DFT results

NO on clean Ru(0001) (molecular adsorbate, areal density 0.99 nm⁻²) was studied in RPBE, where its shortest bond from adsorbate N to surface Ru equals 2.06 Å.
N2H4 on clean RuAl(110) (molecular adsorbate, areal density 1.00 nm⁻²) was studied in vdW-DF2, where its shortest bond from adsorbate N to surface Ru equals 2.33 Å.